Formula & Symmetry & Case & Theory & Result \\
\hline
Cd3Zn2S2Te3 & Cm, no. 8 & point defect H_i×, pure-element reservoirs, 30-atom supercell & PET-OMat-S (machine-learned potential) & energy of formation 0.69 eV \\
Nb2Te & P4/nmm, no. 129 & two-dimensional crystal, 2 monolayers & vdW-DF3-opt1 & WF 4.01 eV \\
Sr3ScTi2O9 & P-3m1, no. 164 & - & EV93 & electronic density of states near the Fermi level (within about 0.4 eV) 0.455 states/eV per atom \\
Ti3SnH & Pm-3m & - & HSE06 & electronic density of states near the Fermi level (within about 0.4 eV) 0.682 states/eV per atom \\
MgZnTi2O6 & R3, no. 146 & - & PET-MAD-S 1.6+D3(BJ) (machine-learned potential) & volume 10.1 A^3/atom \\
gillardite (H6Cu3NiO6Cl2) & - & - & PBEsol+DMFT & maximum PM-phase persistent d-shell moment 1.867 μ_B; max. d-shell μ_inst 1.901 μ_B \\
TaNbRu4Co2 & P4/mmm, no. 123 & point defect V_Ru×, supercell size: 32 atoms & PBEsol & electronic density of states near the Fermi level (within about 0.4 eV) 1.123 states/eV per atom \\
Co3Ni & Pmmn, no. 59 & - & PBEsol & electronic density of states near the Fermi level (within about 0.2 eV) 0.696 states/eV per atom; electron spin polarization in an energy window around EF -54.20 %; isotropic shear modulus μ (Hill approximation) 125.1 GPa; Hill Young's modulus EH 320.5 GPa; highest spin magnetic moment among all atomic sites 1.673 μ_B; Poisson's ratio νH in the Hill approximation 0.281 \\